Computed values

| formula | theory | remark | result |
|---|---|---|---|
| Al(N(CH3)2)Cl adsorbed on Al-terminated Al3Ti(110) | rev-vdW-DF2 | this method missed its lab check | formation energy relative to Al(s), CH4(g), NH3(g), HCl(g) and H2(g) -1.36 eV |
| SiHI2 adspecies on the Si termination of tetragonal MoSi2(112) | RPBE//rev-vdW-DF2 | the same calculation in rev-vdW-DF2 missed its lab check; some starts fell apart, so it may be short-lived | ΔE_form with HI, SiH4 and H2 gases as the energy reference -1.76 eV |